Computed values

## Si₀.₅Ge₀.₅(100)-(2×1) with one H per dimer atom, after taking up 3.3 HCl per nm², 1.23 nm^2 surface supercell
r2SCAN+rVV10 results
remark: a rebuilt layer, which a real surface needn't reach; one random arrangement of the alloy; this method missed its lab check on level shifts
modification-induced vacuum level shift, measured against the potential deep inside the slab: 0.44 eV

## 0.9 HCl/nm² adsorbed on hydroxylated monoclinic ZrO₂(001) with an initial bridging-OH coverage of 7.5 nm⁻², 1.07 nm^2 surface supercell
r2SCAN+rVV10 results
modification-induced vacuum level shift, measured against the potential deep inside the slab: 0.06 eV

## diamond(100)-(2×1), with one H on each dimer atom, after adsorbing 15.8 O per nm², 1.01 nm^2 surface supercell
rev-vdW-DF2//r2SCAN+rVV10 results
remark: r2SCAN+rVV10 missed its lab check on level shifts
modification-induced vacuum level shift, measured against the potential deep inside the slab: 2.12 eV

## initially bare amorphous Al₂O₃ surface after substitution of 2 Cl for each of 5.4 O atoms per nm², 1.11 nm^2 surface supercell
r2SCAN+rVV10 results
remark: a rebuilt layer, which a real surface needn't reach; one patch of a glass that a learned potential made
modification-induced vacuum level shift, measured against the potential deep inside the slab: 1.57 eV

## reconstructed, F-bearing fluorinated wurtzite ZnO(10-10) surface with 1.5 HF/nm² adsorbed, 1.34 nm^2 surface supercell
HSE06//r2SCAN+rVV10 results
remark: a rebuilt layer, which a real surface needn't reach
modification-induced vacuum level shift, measured against the potential deep inside the slab: -0.26 eV

## H-saturated 4H-SiC(000-1) (one H on each topmost C) after 12.2 O/nm² of adsorption, 0.98 nm^2 surface supercell
HSE06//r2SCAN+rVV10 results
remark: a rebuilt layer, which a real surface needn't reach; on the hexagonally stacked one of this polytype's two terraces; r2SCAN+rVV10 missed its lab check on level shifts
modification-induced vacuum level shift, measured against the potential deep inside the slab: 0.23 eV

## initially bare (110)-oriented rutile SnO₂ after a surface uptake of 3.1 × 10¹⁴ HF/cm², 1.29 nm^2 surface supercell
HSE06//r2SCAN+rVV10 results
remark: sensitive to the slab's thickness
modification-induced vacuum level shift, measured against the potential deep inside the slab: 0.15 eV

## fluorinated rutile GeO₂ (110) facet with 5.6 × 10¹⁴ terminal F/cm² and 5.6 × 10¹⁴ bridging F/cm², after replacement of 0.9 × 10¹⁴ O/cm² by 2 F each, 1.07 nm^2 surface supercell
rev-vdW-DF2//r2SCAN+rVV10 results
remark: a rebuilt layer, which a real surface needn't reach; sensitive to the slab's thickness
modification-induced vacuum level shift, measured against the potential deep inside the slab: -0.24 eV

## 1.7 HF nm⁻² on initially bare hexagonal La₂O₃(0001), 1.20 nm^2 surface supercell
HSE06//r2SCAN+rVV10 results
remark: a rebuilt layer, which a real surface needn't reach
modification-induced vacuum level shift, measured against the potential deep inside the slab: -0.06 eV

## OH/NH-terminated β-Si₃N₄(0001) (6.0/6.0 per nm²) after swapping 0.7 OH per nm² for Br, 1.50 nm^2 surface supercell
HSE06//r2SCAN+rVV10 results
remark: the starting surface has a lower form
modification-induced vacuum level shift, measured against the potential deep inside the slab: -0.05 eV

## SrO-terminated (001) surface of tetragonal SrTiO₃, bare before adsorbing 7.4 HBr per nm², 1.21 nm^2 surface supercell
RPBE//r2SCAN+rVV10 results
remark: a rebuilt layer, which a real surface needn't reach
modification-induced vacuum level shift, measured against the potential deep inside the slab: 3.80 eV

## initially bare InP(110), after adsorbing 16.3 Br per nm², 1.47 nm² cell
r2SCAN+rVV10 results
remark: a lower structure may exist; a rebuilt layer, which a real surface needn't reach; this method missed its lab check on level shifts
modification-induced vacuum level shift, measured against the potential deep inside the slab: 1.44 eV

## HBr/m-WO₃(001) at a coverage of 1.8 HBr per nm², starting from the clean surface, 1.08 nm^2 surface supercell
rev-vdW-DF2//r2SCAN+rVV10 results
modification-induced vacuum level shift, measured against the potential deep inside the slab: -0.09 eV

## initially unpassivated, dimerized silicon (100) in the buckled p(2×2) structure, after taking up 6.8 HBr per nm² by adsorption, 1.18 nm^2 surface supercell
r2SCAN+rVV10 results
remark: a rebuilt layer, which a real surface needn't reach; this method missed its lab check on level shifts
modification-induced vacuum level shift, measured against the potential deep inside the slab: 0.27 eV

## initially bare (110)-oriented GaAs after a surface uptake of 0.7 × 10¹⁴ HCl/cm², 1.35 nm^2 surface supercell
r2SCAN+rVV10 results
remark: this method missed its lab check on level shifts
modification-induced vacuum level shift, measured against the potential deep inside the slab: 0.24 eV

## partially F-substituted Ge(100)-(2×1):H (one H per dimer atom, 6.3 H nm⁻² exchanged for F), 1.28 nm^2 surface supercell
r2SCAN+rVV10 results
remark: this method missed its lab check on level shifts
modification-induced vacuum level shift, measured against the potential deep inside the slab: 2.41 eV

## hydroxylated bixbyite Y2O3(111), with 3.1 bridging OH per nm², after adsorbing 0.5 HCl per nm², 1.94 nm² cell
rev-vdW-DF2//r2SCAN+rVV10 results
modification-induced vacuum level shift, measured against the potential deep inside the slab: 0.28 eV

## GaN(10-10) whose top Ga and N atoms carry one NH₂ and one H respectively, after F has displaced 2.0 NH₂ per nm², 0.99 nm^2 surface supercell
rev-vdW-DF2//r2SCAN+rVV10 results
modification-induced vacuum level shift, measured against the potential deep inside the slab: 0.61 eV

## fluorinated MgO(111) with 13.1 bridging F per nm² and 1.1 adsorbed HF per nm², 0.92 nm^2 surface supercell
r2SCAN+rVV10 results
modification-induced vacuum level shift, measured against the potential deep inside the slab: 0.80 eV

## α-quartz SiO₂(0001) with 9.7 geminal silanols per nm², following Cl-for-OH substitution at 6.3 per nm², 1.44 nm^2 surface supercell
r2SCAN+rVV10 results
remark: a rebuilt layer, which a real surface needn't reach
modification-induced vacuum level shift, measured against the potential deep inside the slab: 0.35 eV

## initially bare anatase TiO2(001), after replacing 3.1 O per nm² by 2 Cl each, 1.28 nm² cell
rev-vdW-DF2//r2SCAN+rVV10 results
remark: a rebuilt layer, which a real surface needn't reach; the starting surface has a lower form
modification-induced vacuum level shift, measured against the potential deep inside the slab: 1.16 eV